Al₂SiO₅ in Cmcm, orthorhombic by MACE-MPA-0 (machine-learned potential) => formation enthalpy -3.0 eV/atom; vs lab value: Al2SiO5 (sillimanite, Pnma): formation enthalpy = -2585.8 kJ/mol, or -3.35 eV/atom (298.15 K)
RbIrSe₂ in R-3m, rhombohedral by DFT-PBEsol => formation enthalpy -0.6 eV/atom
KTlCu2Cl4 in I222 by DFT-r2SCAN => formation enthalpy -1.1 eV/atom
ordered CdS₀.₂Se₀.₈ in I-4, tetragonal by PET-OMat-S (machine-learned potential) => formation enthalpy -0.6 eV/atom
RuRh₄Ga₅ in P4/mmm, tetragonal by r2SCAN+rVV10 => formation enthalpy -0.7 eV/atom
ScRh₂Pt in P4/mmm, tetragonal by PET-OMat-S (machine-learned potential) => formation enthalpy -0.8 eV/atom
CuNiSn₄ in R-3m, rhombohedral by DFT (LDA) => formation enthalpy 0.0 eV/atom
Pb3GeSSe3 in Cm by DFT-HSE06 => formation enthalpy -0.5 eV/atom
TiMoC in Pmn2₁, orthorhombic by PET-OMAD-S (machine-learned potential) => formation enthalpy -0.6 eV/atom
ZrRhAs in F-43m, cubic by MS2 => formation enthalpy -1.0 eV/atom
cubic perovskite BaNbO₃ in Pm-3m, cubic by AM05 => formation enthalpy -3.0 eV/atom
RePt₈ in I4/mmm, tetragonal by r2SCAN+rVV10 => formation enthalpy -0.1 eV/atom